First-principles data

HSE06 hybrid DFT gives ZnAlSiN3 in P21 a density of 4.346 g/cm³, a mean distance to the nearest neighbour of 1.800 Å, a lattice constant a of 5.369 Å, a lattice constant b of 4.961 Å, a lattice constant c of 5.377 Å and a β of the conventional cell of 119.9 °.